Calculated properties

Calculations on the dissociative attachment process e + HfCl3Br → Br⁻ + HfCl3 in the gas phase with PBE0-D3(BJ)//ωB97X-D3(BJ) (remark: not checked against measurements) yield a thermodynamic threshold energy at 0 K of 1.25 eV.
With r2SCAN+rVV10 on rescaled rev-vdW-DF2 geometries, we obtain for Si in place of one Ti atom 2.8 Å below the Si/Ti-terminated C54-TiSi2(131) surface (off-site relaxation of Si, indices for a cell with a < b < c) (remark: the same calculation in rev-vdW-DF2 missed its lab check on pure metals; metastable, as a structure with a displaced host atom lies lower) a Si_Ti defect formation energy with chemical potentials from solid Si and solid Ti of 4.01 eV and a ΔE_seg (this site minus the equivalent site at 4.6 Å depth) of -0.19 eV.
With transition-state theory on rev-vdW-DF2//r2SCAN+rVV10, we obtain for the reaction OH* + pyrrole → NC4H4* + H2O on amorphous SiO2 with 4.1 OH per 100 Å² of surface (at a gas pressure of 10 Pa, in a 1.45 nm² simulation cell) (remark: this method missed its lab check on sticking probabilities; an approximate top, which may be no true saddle; one patch of a glass that a learned potential made; the slab has a lower form) a lg(k_rev/s⁻¹), T = 250 °C of 10.1 and a decadic logarithm of the reaction probability per incident molecule at 250 °C of -12.4.
With transition-state theory on optB88-vdW//r2SCAN+rVV10, we obtain for the reaction acetone → C3H5O* + H* (as an enolate) on amorphous Al2O3 with 7.2 OH per 100 Å² of surface (at a gas pressure of 10 Pa, in a 1.11 nm² simulation cell) (remark: r2SCAN+rVV10 missed its lab check on sticking probabilities; a lower path may exist; includes a surface proton's move; one patch of a glass that a learned potential made; other bonds change too; the slab has a lower form; with estimated vibrations) a decadic logarithm of the rate coefficient in s⁻¹ for reaction out of the adsorbed state at 250 °C of 2.9.
With DFT (LDA), we obtain for anatase TiO2 with 1 Ti replaced by Sn in a supercell of 8 formula units ((101) film at +2% biaxial strain, space group Cm, the ideal anatase cell's axes) (remark: the same calculation in r2SCAN+rVV10 missed its lab check; r2SCAN+rVV10 missed a lab check of how strain shifts anatase's soft mode) a soft-mode frequency ωs in the a direction of 145 cm^-1, a soft-mode frequency ωs in the b direction of 83 cm^-1, a wavenumber of the soft transverse optical phonon polarised along c of 292 cm^-1, a ratio of the soft-mode dielectric strength to the ionic permittivity along a of 0.14, a soft-mode share of the b-axis lattice permittivity of 0.27 and a fraction of the c-axis ionic permittivity due to the soft mode of 0.23.
Calculations on intermetallic Al5Mo (space group R-3c) (crystal structure from r2SCAN) with LAK yield a ρ₀λ product along a (constant mean free path approximation) of 22.4 ×10⁻¹⁶ Ω m², a (ρ₀λ)_c, constant mean free path of 20.0 ×10⁻¹⁶ Ω m² and a ρ0λ from the directionally averaged conductivity in the constant-mean-free-path approximation of 21.5 ×10⁻¹⁶ Ω m².
Calculations on Ce-doped SnO2 (P42/mnm, 4.17% of Sn sites substituted, 1.1×10²¹ cm⁻³) (regularly spaced neutral dopants, constrained to the pristine r2SCAN cell, no SO coupling) with DFT-r2SCAN (remark: not checked against measurements) yield a host-band free-carrier count per dopant of 0.00.
Calculations on an extra P atom in amorphous TaN (relaxed from the largest voids, mean over sites) with DFT-r2SCAN (remark: a learned potential made the glass) yield an electrons lost by P at the lowest-barrier hop's transition state (Bader analysis) of -0.75 e, a Bader volume of P at the saddle point of the lowest-barrier hop of 17.8 Å^3, a local magnetic moment of P at the transition state of the lowest-barrier jump of 0.0 μB and a distance from P to its nearest atom at the easiest hop's saddle of 2.04 Å.
With DFT-r2SCAN, we obtain for copper at the Σ7 (21-30)[0001] symmetric tilt grain boundary in hcp ruthenium (areal solute density 1/0.61 nm⁻²) (remark: not checked against measurements; the host has moments that may be an artifact) a ΔE_seg,FS from substitutional bulk Ru, minimum-energy site on either fracture surface, negative if bound of -1.42 eV.
With DFT-HSE06, we obtain for a Hf atom (bonded to 7 O at 2.03 to 2.25 Å; 2.1 Å into the amorphous HfO2 from the interface) in a stack of amorphous HfO2 with an amorphous La2O3 overlayer (remark: one small model of the interface) a Hf IAO charge (ground state) of 1.56 e.
Calculations on the gas-phase reaction Al(C2H5)2(EtCp) → Al(C2H5)(EtCp) + C2H5 with a collision-limit estimate on ωB97M-V//PBE0-D3(BJ) with Lindemann falloff (remark: not checked against measurements) yield a log10(k_max / s⁻¹) at 300 °C in 100 Pa N2, with k_max an upper bound on the rate constant of -7.9.
Calculations on an isolated neutral Ne–Zr atom pair (lowest electronic state found, classical scattering, repulsive part of the potential, vs. center-of-mass energy) with scalar-relativistic CCSD(T) (remark: not checked against measurements; less sure, as one determinant describes the pair poorly) yield an elastic momentum-transfer cross section Qm at 100 eV of 3.09 Å², an elastic momentum-transfer cross section Qm at 300 eV of 1.77 Å², an elastic momentum-transfer cross section Qm at 1000 eV of 0.897 Å² and an elastic momentum-transfer cross section Qm at 3000 eV of 0.408 Å².
Calculations on a free-standing (100) film of 8 cation layers cut from tetragonal (P42/nmc) ZrO2 (indexed on a 3.6 × 3.6 × 5.2 Å cell, at +1.5% biaxial strain, bare) with one-shot HSE06 on r2SCAN+rVV10 orbitals and geometries (remark: this method missed its lab check; it may have no barrier to the lower form; only metastable; the k-mesh can miss a band edge) yield an average bulk-referenced IP of the two surfaces of 7.70 eV.
With r2SCAN with HSE06 band edges, we obtain for As on Mg's site in rutile MgF2 (space group P42/mnm) (remark: an unsure finite-size correction; the host's gap may be too narrow) a trap level Et − Ev (-2/-3) of 8.72 eV and a trap depth Ec − Et (-2/-3) of 0.75 eV.
With r2SCAN+rVV10, we obtain for Pb adatom on free-standing 1L 1H-WS2 with a V_W + 3V_S defect complex of adjacent sites, cut from the upper face (adsorbed from above) a QTAIM charge of Pb of 0.72 e, an atomic moment of lead by Hirshfeld analysis of 0.00 μB, a total magnetization of 0 μB and a shortest Pb–W distance d_min of 3.05 Å.
With ωB97M-V//r2SCAN+rVV10, we obtain for HfCl4 adsorbed on Si0.5Ge0.5(100), with OH on each dimer's Si and H on its Ge, on alternate sides of the row (coverage 0.82 per nm², intact) (remark: not checked against measurements; one random arrangement of the alloy) an adsorption energy (negative if bound) of -1.36 eV.